monoclinic HfO<sub>2</sub>, Mg<sub>Hf</sub>-Ta<sub>Hf</sub> pair, charge -2, spin 1/2, about C1 symmetry, nucleus: O with 3 Hf at 2.11 to 2.26 Å and 1 Ta at 2.21 Å, 2.21 Å from the atom with the most spin by DD-PBE0 on HSE06 geometries (remark: the sign means little, as η is near 1) => quadrupole coupling eQVzz/h of ¹⁷O 1.02 MHz
α-Al<sub>2</sub>O<sub>3</sub>, Ca<sub>Al</sub>-H<sub>i</sub> pair, charge -1, spin 1/2, about C1 symmetry, nucleus: O with 4 Al at 1.86 to 1.98 Å and 1 H at 2.06 Å, 2.06 Å from the atom with the most spin, the lower in isotropic coupling's size of 2 such by r2SCAN on HSE06 geometries (remark: this charge is never the stable one) => quadrupole coupling eQVzz/h of ¹⁷O 2.29 MHz, net spin on the atom (in its Voronoi cell) 0.049 electrons
monoclinic ZrO<sub>2</sub> (P2<sub>1</sub>/c, no. 14), La<sub>Zr</sub>-La<sub>Zr</sub> pair, charge -1, spin 1/2, about C1 symmetry, nucleus: O with 2 Zr at 2.09 to 2.15 Å and 2 La at 2.39 to 2.40 Å, 2.52 Å from the atom with the most spin by DD-PBE0 on HSE06 geometries (remark: this charge is never the stable one; the sign means little, as η is near 1) => quadrupole coupling eQVzz/h of ¹⁷O -1.22 MHz
α-quartz GeO2 (P3121), interstitial H next to interstitial H, charge +1, spin 1/2, about C1 symmetry, nucleus: O with 2 Ge at 1.75 to 1.79 Å, 1.79 Å from the atom with the most spin by r2SCAN on HSE06 geometries (remark: this charge is never the stable one) => quadrupole coupling eQVzz/h of ¹⁷O 6.24 MHz, net spin on the atom (in its Voronoi cell) 0.187 electrons
MgO (Fm-3m, no. 225), N<sub>O</sub>-Va<sub>Mg</sub> pair, charge +1, spin 1, about Cs symmetry, nucleus: O with 5 Mg at 1.98 to 2.07 Å, 2.54 Å from the atom with the most spin, mean of 2 alike by r2SCAN on HSE06 geometries => quadrupole coupling eQVzz/h of ¹⁷O 1.01 MHz, net spin on the atom (in its Voronoi cell) 0.064 electrons
rutile TiO2 (P42/mnm), vanadium (V, which isn't a vacancy) on Ti's site, charge 0, spin 1/2, about C2v symmetry, nucleus: O with 3 Ti at 1.93 to 2.00 Å, 5.45 Å from the atom with the most spin, mean of 4 alike by r2SCAN on HSE06 geometries (remark: its structure isn't quite that of the measured centre; the sign means little, as η is near 1) => quadrupole coupling eQVzz/h of ¹⁷O 1.30 MHz
rutile SnO<sub>2</sub>, point defect C<sub>O</sub>, charge +3, spin 1/2, about C1 symmetry, nucleus: O with 1 C at 1.37 Å and 2 Sn at 2.12 to 2.17 Å, 1.37 Å from the atom with the most spin by r2SCAN on HSE06 geometries (remark: this charge is never the stable one; a lower, rearranged state exists) => quadrupole coupling eQVzz/h of ¹⁷O -6.98 MHz, net spin on the atom (in its Voronoi cell) 0.150 electrons
HfZrO4 (Pc), Mg on Hf's site next to a vacancy of O, polar orthorhombic phase, Hf and Zr in alternate (001) planes, charge +1, spin 1/2, on the O site with 2 Hf and 1 Zr at a mean 2.11 Å, about C1 symmetry, nucleus: O with 1 Mg at 2.06 Å, 2 Zr at 2.10 to 2.23 Å and 1 Hf at 2.21 Å, 2.84 Å from the atom with the most spin by r2SCAN on HSE06 geometries (remark: this charge is never the stable one) => quadrupole coupling eQVzz/h of ¹⁷O 1.12 MHz, net spin on the atom (in its Voronoi cell) 0.027 electrons
alpha-quartz SiO<sub>2</sub>, Ge<sub>Si</sub>-Na<sub>i</sub> pair, charge 0, spin 1/2, about C1 symmetry, nucleus: O with 1 Si at 1.59 Å and 1 Ge at 1.82 Å, 1.82 Å from the atom with the most spin by DD-PBE0 on HSE06 geometries (remark: this charge is never the stable one; the sign means little, as η is near 1) => quadrupole coupling eQVzz/h of ¹⁷O -4.48 MHz
hafnon (HfSiO<sub>4</sub>), F<sub>O</sub>-N<sub>O</sub> pair, charge -1, spin 1/2, about Cs symmetry, nucleus: O with 1 Si at 1.65 Å and 2 Hf at 2.08 to 2.25 Å, 1.65 Å from the atom with the most spin, mean of 2 alike by DD-PBE0 on HSE06 geometries (remark: this charge is never the stable one; the sign means little, as η is near 1) => quadrupole coupling eQVzz/h of ¹⁷O 2.73 MHz
β-Ga<sub>2</sub>O<sub>3</sub> (C2/m, no. 12), Be<sub>Ga</sub>-S<sub>O</sub> pair, charge 0, spin 1/2, on the Ga site with 4 O at a mean 1.84 Å and the O site with 3 Ga at a mean 1.91 Å, about Cs symmetry, nucleus: O with 1 Be at 1.61 Å and 2 Ga at 1.84 to 1.93 Å, 2.81 Å from the atom with the most spin, mean of 2 alike by r2SCAN on HSE06 geometries (remark: this charge is never the stable one) => quadrupole coupling eQVzz/h of ¹⁷O 4.96 MHz, net spin on the atom (in its Voronoi cell) 0.060 electrons
ZrSiO<sub>4</sub> (I4<sub>1</sub>/amd, no. 141), point defect P<sub>Si</sub>, charge -2, spin 1/2, about C1 symmetry, nucleus: O with 1 Si at 1.66 Å and 2 Zr at 2.08 to 2.31 Å, 2.87 Å from the atom with the most spin by PBEsol on HSE06 geometries (remark: this charge is never the stable one; the sign means little, as η is near 1) => quadrupole coupling eQVzz/h of ¹⁷O 2.70 MHz
wurtzite ZnO, Al<sub>Zn</sub>-Cu<sub>Zn</sub> pair, charge +1, spin 1/2, about Cs symmetry, nucleus: O with 1 Cu at 1.92 Å and 3 Zn at 1.99 Å, 1.92 Å from the atom with the most spin by r2SCAN on HSE06 geometries => quadrupole coupling eQVzz/h of ¹⁷O -2.19 MHz, net spin on the atom (in its Voronoi cell) 0.114 electrons